Computed values

Crystal	Case	Functional	Remark	Forward barrier [eV]	Reverse barrier [eV]	Reaction energy (final less initial state) [eV]
regular O atom near the interface of nitrided SiO2 on the polar faces of 4H-SiC	1.0 Å into the amorphous SiO2 from interface 1, the Si face, (0001), of 4H-SiC against nitrided SiO2, total charge +1, reaction: H in a bond of the channel → H on the interface's O	DFT-r2SCAN	one path at one site in one model; not checked against measurements	0.74	1.52	-0.77